r2SCAN run on orthorhombic Rh₅GaSn₂ in Pbam finished: L* = 82, a* = 0.00, CIELAB b* = 6, CIELAB chroma C* = 6
r2SCAN+rVV10 run on rhombohedral Cs₃La₃CeS₈ in R-3m finished: formation energy per atom = -2.15 eV atom⁻¹
r2SCAN run on Sr2Ca(AsO4)2 in R-3m finished: E_above_hull = 18 meV per atom, cohesive energy (E_coh) = 5.12 eV atom⁻¹, ρ_calc = 4.65 g/cm^3
r2SCAN run on orthorhombic CrRu₅Ir₆ in Cmmm, Mössbauer signal from 193Ir nuclei finished: site-averaged isomer shift δ_IS (rel. to Ir metal) = 0.83 mm/s
r2SCAN run on hexagonal Sc₅As₃ in P6₃/mcm finished: volume = 19.4 A^3/atom
r2SCAN run on orthorhombic Ca₆Ag₅Sb in Immm finished: real part of the dielectric function at 633 nm = -4.1, absorptive part ε_2 of the complex permittivity for 633 nm light = 11
r2SCAN+U run on orthorhombic CuCoF₄ in Cmmm finished: magnetization = 0.34 T
r2SCAN+rVV10 run on monoclinic GaNb₂Te₄ in P2₁/c finished: density of states at the Fermi energy including spin-orbit interaction = 0.41 per eV per atom